Simulation summary

* clean h-La2O3(0001) surface, C atom (bonded to H, O and 2 C) of intact adsorbed iPrOH, adsorption density 0.83 nm⁻²: HSE06 ΔSCF on r2SCAN+rVV10 geometries (remark: not checked against measurements; a little less sure, as it converged slowly) core-level C 1s binding-energy shift (relative to C bonded to H, O and 2 C in gaseous iPrOH) -1.11 eV
* bixbyite-phase Y2O3(111) after hydroxylation, with 3.1 OH/nm² in bridging positions, C atom (in C2F3O2; bonded to 3 F and C) of the adsorbed product of the step OH* + CF3COOH → O2CCF3* + H2O, adsorption density 0.52 nm⁻²: r2SCAN ΔSCF on r2SCAN+rVV10 geometries (remark: not checked against measurements; the product may have lower forms; less sure, as electrons probably drifted into a level that the hole pulls down) core-level C 1s binding-energy shift (relative to C bonded to 3 F and C in gaseous CF3COOH) -2.01 eV, final-state (screening) part of the C 1s shift (relative to C bonded to 3 F and C in gaseous CF3COOH) -1.46 eV
* bare Cu(110) surface, C atom (in C2H6Al; bonded to 3 H and Al) of the adsorbed product of the step AlMe3 → AlMe2* + Me*, adsorption density 0.93 nm⁻²: PBEsol ΔSCF on r2SCAN+rVV10 geometries (remark: not checked against measurements; the product may have lower forms) core-level C 1s binding-energy shift (relative to C bonded to 3 H and Al in gaseous AlMe3, after adding the adsorbate-free surface's work function) -1.56 eV
* (2×2)-O/Ru(0001) (0.25 ML, hcp hollow), C atom (bonded to 3 H and C; one of 2 alike) of intact adsorbed SiH3(NEt2), adsorption density 0.99 nm⁻²: PBEsol ΔSCF on r2SCAN+rVV10 geometries (remark: not checked against measurements; at best metastable, as a reacted form is lower; the hole is probably overscreened in this small cell) core-level C 1s binding-energy shift (relative to C bonded to 3 H and C in gaseous SiH3(NEt2), after adding the adsorbate-free surface's work function) -0.85 eV
* clean (111)-oriented Cu2O surface, C atom (in C11H19O2; bonded to H and 2 C) of reacted 2,2,6,6-tetramethyl-3,5-heptanedione (enol) (split into C11H19O2 (on Cu) and H (on O)), adsorption density 0.81 nm⁻²: HSE06 ΔSCF on r2SCAN+rVV10 geometries (remark: not checked against measurements; another termination may be more stable; the surface is metastable, as it has a lower form; includes a rearrangement of the slab; other products may be lower; less sure, as electrons probably drifted into a level that the hole pulls down) core-level C 1s binding-energy shift (relative to C bonded to H and 2 C in gaseous Hthd) -0.47 eV
* trimethylsilylated α-cristobalite SiO2(101) (2.4 OSiMe3/nm², 2.4 OH/nm²), C atom (in a molecule with no bond to the surface; bonded to 2 H and 2 C; one of 2 alike) of intact adsorbed 3-hexyne, adsorption density 0.61 nm⁻²: PBEsol ΔSCF on r2SCAN+rVV10 geometries (remark: not checked against measurements; one of several forms of this termination; at best metastable, as a reacted form is lower) core-level C 1s binding-energy shift (relative to C bonded to 2 H and 2 C in gaseous hexyne) -0.70 eV
* zinc-blende ZnS(110) with a monolayer of H2S (one per top-layer Zn) that is one-third dissociated to SH and H, C atom (in C6H7N; bonded to H and 2 C; one of 5 alike) of reacted aniline (bonded to the surface, from which H2S came loose), adsorption density 0.82 nm⁻²: HSE06 ΔSCF on r2SCAN+rVV10 geometries (remark: not checked against measurements; the surface is metastable, as it has a lower form; other products may be lower) core-level C 1s binding-energy shift (relative to C bonded to H and 2 C in gaseous aniline, a mean over 5 such atoms) -0.50 eV
* bare W(110), C atom (bonded to 2 H, C and Zn, and to W of the surface) of intact adsorbed ZnEt2, coverage 0.88 per nm²: RPBE ΔSCF on r2SCAN+rVV10 geometries (remark: not checked against measurements; at best metastable, as a reacted form is lower) core-level C 1s binding-energy shift (relative to C bonded to 2 H, C and Zn in gaseous ZnEt2, after adding the adsorbate-free surface's work function) -0.95 eV
* clean (-111) face of HfO2 in the monoclinic phase, C atom (in C4H9O; bonded to 3 H and C; one of 3 alike) of reacted tBuOH (split into C4H9O (on Hf) and H (on O)), adsorption density 0.76 nm⁻²: PBEsol ΔSCF on r2SCAN+rVV10 geometries (remark: not checked against measurements; other products may be lower) core-level C 1s binding-energy shift (relative to C bonded to 3 H and C in gaseous tBuOH) -0.54 eV
* (0001)-oriented β-Si3N4 with surface concentrations of 6.0 × 10¹⁴ NH2/cm² and 6.0 × 10¹⁴ NH/cm², C atom (in a molecule with no bond to the surface; bonded to H and 2 C) of intact adsorbed 2,2,6,6-tetramethyl-3,5-heptanedione (enol), adsorption density 0.67 nm⁻²: HSE06 ΔSCF on r2SCAN+rVV10 geometries (remark: not checked against measurements) core-level C 1s binding-energy shift (relative to C bonded to H and 2 C in gaseous Hthd) -0.63 eV
* α-alumina (R-3c), Ge-for-Al substitution complexed with a C-for-Al substitution, charge 0, atom: C with 3 O at 1.50 to 1.51 Å and 1 Al at 2.10 Å, part of the defect: HSE06 ΔSCF on r2SCAN geometries (remark: such values missed their lab check) core-level C 1s binding-energy shift (relative to C on Al's site at charge +1) -4.59 eV
* amorphous InGaZnO4 with 6.9 OH groups/nm², C atom (bonded to 3 H and N; one of 10 alike) of intact adsorbed Ta(NMe2)5, adsorption density 0.86 nm⁻²: HSE06 ΔSCF on r2SCAN+rVV10 geometries (remark: not checked against measurements; one small patch, and a learned potential made the glass; the surface is metastable, as it has a lower form; at best metastable, as a reacted form is lower) core-level C 1s binding-energy shift (relative to C bonded to 3 H and N in gaseous Ta(NMe2)5) -0.71 eV
* Si(100)-(2×1) with every dimer capped by one OH and one H, the OH groups aligned on one side of the row, C atom (in a molecule with no bond to the surface; bonded to 2 H and 2 C; one of 2 alike) of intact adsorbed BuNH2, adsorption density 0.85 nm⁻²: r2SCAN ΔSCF on r2SCAN+rVV10 geometries (remark: not checked against measurements; the surface is metastable, as it has a lower form) core-level C 1s binding-energy shift (relative to C bonded to 2 H and 2 C in gaseous BuNH2, a mean over 2 such atoms) -0.97 eV, initial-state part of the C 1s shift (relative to C bonded to 2 H and 2 C in gaseous BuNH2, a mean over 2 such atoms) 0.16 eV, final-state (screening) part of the C 1s shift (relative to C bonded to 2 H and 2 C in gaseous BuNH2, a mean over 2 such atoms) -1.13 eV
* SiO2 on the polar faces of 4H-SiC (model 4), C atom (bonded to 1 C at 1.64 Å and 3 Si at 1.90 to 1.92 Å; 3.2 Å from the defect's centre; 1.3 Å into the 4H-SiC from the interface at the Si face (0001) of 4H-SiC) at a regular C-C bond with added 2 H (charge +2; 0.1 Å into the 4H-SiC from the interface at the Si face (0001) of 4H-SiC) in a stack: r2SCAN ΔSCF on HSE06 geometries (remark: atoms' shifts narrowly missed their lab check; one small model of the interface; a bond of the stack has broken; the named bond stays whole, and another breaks) core-level C 1s binding-energy shift (relative to the same atom without the defect) 0.79 eV
* carbon (Fd-3m), S at a substitutional site complexed with S at a substitutional site, charge -2, atom: C with 2 C at 1.44 to 1.47 Å and 2 S at 1.67 to 1.94 Å, 1.5 Å from the defect: r2SCAN ΔSCF (remark: such values missed their lab check; one k-point can split like atoms by about 0.3 eV) core-level C 1s binding-energy shift (relative to the perfect crystal) -4.45 eV, initial-state part of the C 1s shift (relative to the perfect crystal) -3.94 eV, final-state (screening) part of the C 1s shift (relative to the perfect crystal) -0.51 eV
* clean (10-10)-oriented AlN surface, C atom (bonded to 2 C and F) of intact adsorbed hexafluorobutadiene, adsorption density 1.08 nm⁻²: r2SCAN ΔSCF on r2SCAN+rVV10 geometries (remark: not checked against measurements; at best metastable, as a reacted form is lower; less sure, as electrons probably drifted into a level that the hole pulls down) core-level C 1s binding-energy shift (relative to C bonded to 2 C and F in gaseous C4F6) -1.93 eV, final-state (screening) part of the C 1s shift (relative to C bonded to 2 C and F in gaseous C4F6) -1.59 eV